Calculated properties

When the reaction AlH(CH3)2* → Al(CH3)2* + H* on Al/Sc-terminated Al3Sc(111) precovered with 4.3 N(CH3)2 per nm² (1.16 nm² cell) is calculated with r²SCAN+rVV10//rev-vdW-DF2 (remark: the same calculation in rev-vdW-DF2 missed its lab check on clean surfaces' barriers; it binds differently on the clean surface), the energy of the transition state less that on the clean surface, both relative to the gas is 0.28 eV. When Re_Ga in IGZO (#10) (Ga and Zn ordered in rows, charge +2, spin 1, about Cs symmetry, nucleus: Ga with 4 O at 1.85 to 1.91 Å, 3.26 Å from the atom with the most spin) is calculated with PBEsol on HSE06 geometries (remark: the isotropic part lacks core polarization), the isotropic ⁶⁹Ga hyperfine coupling a is 74.7 MHz and the axial ⁶⁹Ga hyperfine coupling b (A∥ = a + 2b) is 1.96 MHz. When an O atom (neighbours Ga at 1.80 Å (which has 4 O), Ga at 1.89 Å (3 O), Zn at 1.94 Å (4 O); 3.0 Å from the defect) at an O vacancy (charge 0; the missing O was bonded to 1 In, 1 Ga and 1 Zn; nearest metals Zn at 1.5 Å, Ga at 1.7 Å, In at 2.5 Å, In at 3.1 Å and Ga at 3.4 Å) in amorphous In-Ga-Zn oxide (In:Ga:Zn = 3:2:1) (1 eV broadening, energy scale calibrated to ZnO's measured peak) is calculated with r²SCAN with half a core hole (remark: not checked against measurements; a learned potential made the glass), the peak cross-section of the O K-edge absorption (the only peak) is 1.14 Mb. When gaseous GeCpCl3 (name: trichloro(cyclopentadienyl)germane) is calculated with binary-encounter-Bethe (BEB) theory on G0W0 levels//ωB97X-D3(BJ) (remark: not checked against measurements), the total electron-impact ionization cross section at 10 eV is 0.154 Å², the total electron-impact ionization cross section at 12 eV is 0.725 Å², the total electron-impact ionization cross section at 15 eV is 3.63 Å², the total electron-impact ionization cross section at 20 eV is 9.41 Å², the total electron-impact ionization cross section at 30 eV is 17.5 Å² and the total electron-impact ionization cross section at 50 eV is 23.8 Å². We ran r2SCAN on W at the coincidence-site interface joining Ir(111) to TiN(001) (ground-state solute site, one solute per 1.02 nm² of interface, lattice-matched at 16:11 surface cells with a 4.3° twist, TiN strained by 3.6% and 0.3%) (remark: an idealized interface, with no sites tried inside the TiN) and found that its shortest W-Ir distance from the solute is 2.63 Å, its Bader charge of the W solute is 1.38 e, its Hirshfeld magnetic moment of the W solute is 0.00 μB and its Voronoi volume of the W solute is 14.4 Å³. We ran HSE06//r²SCAN+rVV10 on GaN(0001) with 3.8 × 10¹⁴ HF/cm² adsorbed on an initial termination of 75% Ga–OH and 25% Ga–H₂O (1.05 nm^2 surface supercell) (remark: a rebuilt layer, which a real surface needn't reach; the polar slab has an unscreened field; the starting surface has a lower form) and found that its highest occupied level of the slab's upper half (relative to vacuum) is -8.00 eV and its lowest unoccupied level of the slab's upper half (relative to vacuum) is -3.64 eV. When the gas-phase dissociation W(vtms)(CO)4 → W(CO)4 + SiMe3(vinyl) (vtms: vinyltrimethylsilane) is calculated with ωB97M-V//ωB97X-D3(BJ) (remark: not checked against measurements), the bond dissociation energy at 0 K is 2.11 eV. When the 12 non-hydroxyl O atoms (those within 4 Å of the defect) at interstitial H (charge +1; as a hydroxyl; nearest metals Ga at 2.5 Å, In at 2.5 Å, Ga at 2.8 Å, Zn at 2.9 Å and In at 2.9 Å) in amorphous In-Ga-Zn-O (In:Ga:Zn = 2:1:3) is calculated with r2SCAN (remark: not checked against measurements; a learned potential made the glass; without the cell's charged background, about 0.2 eV higher per unit of positive charge), the mean initial-state O 1s binding-energy shift (relative to the same atoms without the defect) is 0.16 eV. When an O atom (bonded to 3 Ga at 1.80 to 2.01 Å) (the higher in coupling of 2 such) in a-Ga-Zn-O (cation ratio Ga:Zn = 5:1) (melt-quench model no. 6, without defects) is calculated with r2SCAN (remark: such values missed their lab check; a learned potential made the glass), the quadrupole coupling C_Q of ¹⁷O is 5.76 MHz and the field-gradient asymmetry η is 0.66. We ran DD-r²SCAN on the Li_Ga–Hᵢ pair in beta-gallium oxide (Ga site with O coordination number 4 and average bond distance 1.84 Å, supercell moment 1 μB for charge 0, 0 μB for charge -1) (remark: the host also self-traps holes; such values missed their lab check) and found that its emission width at 0 K (hole capture at charge -1) is 0.57 eV. When the reaction SiHCl3* → SiCl3* + H* on Si-terminated C54-TiSi2(111) precovered with 4.4 CH3CH(CH3)O per nm² (1.36 nm² cell) is calculated with harmonic transition-state theory on RPBE//rev-vdW-DF2 (remark: the layer has a lower arrangement that the search missed; the barrier may be too high, as the path starts above the reactants' lowest state; the surface itself rearranges; counts from the reactant's rearranged layer; the top may be too high, as its layer is in a higher form than the reactant's; the search may have missed a lower arrangement of the layer; the barrier may be too low, as DFT didn't follow the whole path; may be too fast, as any rise to the separated fragments isn't counted), the log10 of the reaction probability per collision from the gas (300 °C, if the layer doesn't block it) is -24.1. When the H₃PO₄-induced splitting of the Si–N bond in a water-solvated silicon nitride cluster (Si(OH)₃-NHSiH₃) (1 extra explicit H2O, etchant concentration 1 mol/L, stepwise via adduct) is calculated with PBE0-D3(BJ)/SMD//B3LYP-D4 (remark: this method missed its lab check; the change with temperature is unreliable; ωB97M-V's Si-N barriers are far below those from measured etch rates), the log10 of the Eyring rate per bond in s⁻¹ (80 °C, 1 mol/L of etchant) is 6.5 and the log10 of the Eyring rate per bond in s⁻¹ (160 °C, 1 mol/L of etchant) is 5.8. We ran r²SCAN+rVV10 with HSE06 band edges on Pb_Cd in zinc-blende cadmium telluride (#216) (chemical potentials referenced to the elemental phases) (remark: not checked against measurements) and found that its formation energy with Fermi level in mid gap is 1.02 eV and its most stable charge with Fermi level in mid gap is 0.00 e. When an In atom (bonded to 6 O at 2.08 to 2.39 Å) in a-In-Ga-O (cation ratio In:Ga = 1:1) (melt-quench model no. 8, without defects) is calculated with r2SCAN (remark: such values missed their lab check, which had only other elements; a learned potential made the glass), the quadrupole coupling C_Q of ¹¹⁵In is 260 MHz and the field-gradient asymmetry η is 0.29. We ran HSE06 on Au_Ge in rutile germanium dioxide (#136) (charge -1, spin 1, about D2h symmetry, nucleus: Ge with 6 O at 1.81 to 1.92 Å, 3.47 Å from the atom with the most spin, mean of 4 alike) (remark: the isotropic part lacks core polarization) and found that its principal ⁷³Ge hyperfine value (smallest in size) is -3.01 MHz, its principal ⁷³Ge hyperfine value (middle in size) is -3.04 MHz and its principal ⁷³Ge hyperfine value (largest in size) is -3.62 MHz. When Ir_B in boron nitride (#216) is calculated with DD-RSH-CAM, the distance from the Ir atom to its nearest neighbour, N (charge +2) is 1.82 Å, the displacement of the Ir atom from the lattice site (charge +2) is 0.02 Å, the distance from the Ir atom to its nearest neighbour, N (charge +1) is 1.85 Å, the displacement of the Ir atom from the lattice site (charge +1) is 0.09 Å, the distance from the Ir atom to its nearest neighbour, N (charge 0) is 1.88 Å and the displacement of the Ir atom from the lattice site (charge 0) is 0.00 Å.